First-principles data

Compound & Symmetry & System & Method & Remark & Result \\
\hline
FeSi-type PtAl & - & (001) facet, 9.8 Å film & DFT (PBE) & - & mean NN distance 2.559 Å; separation of the film's two opposite outermost atomic planes 8.066 Å; minimum nearest-neighbour distance 2.523 Å \\
ordered GeS$_{0.2}$Te$_{0.8}$ & Cm, monoclinic & (010) facet, 4.1 Å film & DFT (LDA) & - & mean NN distance 2.630 Å; separation of the film's two opposite outermost atomic planes 2.367 Å; minimum nearest-neighbour distance 2.379 Å \\
WMoS2Se2 & Pm & sheet, 2 layers & r2SCAN+D3(BJ) & - & mean NN distance 2.441 Å; thickness d from the bottommost to the topmost atom 9.799 Å; average interlayer distance d 6.408 Å \\
WZ indium phosphide & - & (11-20) facet, 6.2 Å film & DFT (r2SCAN) & - & mean NN distance 2.525 Å; separation of the film's two opposite outermost atomic planes 4.561 Å; minimum nearest-neighbour distance 2.496 Å \\
SrCeO3 & P3m1 & (11-20) surface, 5.7 Å film & DFT (PBEsol) & - & mean NN distance 2.206 Å; separation of the film's two opposite outermost atomic planes 4.284 Å; minimum nearest-neighbour distance 2.078 Å \\
TiCrC$_2$ & R-3m, rhombohedral & (10-10) facet, 3.4 Å film & DFT (PBE) & doubtful & mean NN distance 1.966 Å; separation of the film's two opposite outermost atomic planes 2.289 Å; minimum nearest-neighbour distance 1.906 Å \\
WTiSi$_2$ & P-6m2, hexagonal & (010) facet, 5.9 Å film & DFT (PBE) & - & mean NN distance 2.508 Å; separation of the film's two opposite outermost atomic planes 4.575 Å; minimum nearest-neighbour distance 2.471 Å \\
ordered In$_{0.2}$Al$_{0.8}$Sb & R3m, rhombohedral & (11-20) facet, 8.9 Å film & DFT (PBE) & - & mean NN distance 2.702 Å; separation of the film's two opposite outermost atomic planes 7.817 Å; minimum nearest-neighbour distance 2.672 Å \\
Si2CGe & P3m1 & (11-20) surface, 5.1 Å film & DFT (PBEsol) & - & mean NN distance 1.989 Å; separation of the film's two opposite outermost atomic planes 4.587 Å; minimum nearest-neighbour distance 1.793 Å \\
WMn & Cmm2, orthorhombic & (010) facet, 8.5 Å film & DFT (PBEsol) & - & mean NN distance 2.503 Å; separation of the film's two opposite outermost atomic planes 6.466 Å; minimum nearest-neighbour distance 2.399 Å \\
LiNiO6I & P312 & (11-20) surface, 5.0 Å film & DFT (PBE) & - & mean NN distance 1.832 Å; separation of the film's two opposite outermost atomic planes 4.359 Å; minimum nearest-neighbour distance 1.700 Å \\
ordered InTe$_{0.5}$Se$_{0.5}$ & P3m1, trigonal & free-standing 2D crystal, 3 layers & r2SCAN+D3(BJ) & - & mean NN distance 2.742 Å; thickness d from the bottommost to the topmost atom 22.73 Å; average interlayer distance d 8.652 Å \\